Calculated properties

HSE06 + a hydrogenic model with r2SCAN's band mass run on GeSi3 (space group P-4m2), interstitial K, ordered phase of the alloy (remark: a lower state may be missing; this method missed its lab check) finished: (1+/0) defect level above the top of the valence band = 0.90 eV, (1+/0) defect level below the bottom of the conduction band = 0.03 eV
LAK on r2SCAN geometries run on In-Ga-Zn oxide (amorphous, 1:3:6 metal atomic ratio), O atom (bonded to 1 In, 1 Ga and 2 Zn; 2.82 Å from the defect) at an O vacancy holding two H (charge 0; as two H on metals; the missing O was bonded to 1 In, 1 Ga and 2 Zn; nearest metals Ga at 1.8 Å, Zn at 1.8 Å, Zn at 2.5 Å, In at 2.9 Å and Zn at 3.5 Å) (remark: such values missed their lab check; a learned potential made the glass; includes a lasting rearrangement of the glass) finished: ¹⁷O quadrupole coupling constant (C_Q) = 2.48 MHz